DFT results

## bare θ-TaN(0001), ending in Ta, surface Ta atom (bonded to H and 3 N; level with the adsorbate-free surface's top heavy atom; one of 2 alike) beside reacted SiMe3(NMe2) (split into C4H12NSi (on Ta), CH2 (on Ta) and H (on Ta)), at a coverage of 1.12/nm²
RPBE ΔSCF on r2SCAN+rVV10 geometries results
remark: its lab check passed, but had no case like this; the surface is metastable, as it has a lower form; other products may be lower
core-level Ta 4f7/2 binding-energy shift (relative to the substrate's own line): -0.79 eV